| formula | space group | functional | remark | MgV<sub>2</sub>O<sub>6</sub>–MgV<sub>2</sub>S<sub>6</sub> mixing energy (C2/m endmembers as reference) [meV per atom] |
|---|---|---|---|---|
| MgV<sub>2</sub>S<sub>2</sub>O<sub>4</sub> | C2/m | SCAN | doubtful: it includes the strain energy of another functional's geometry | 5.146 |
| MgV2S4O2 | Cm | r2SCAN | doubtful: the cell and its end members may not have kept one structure | 54.79 |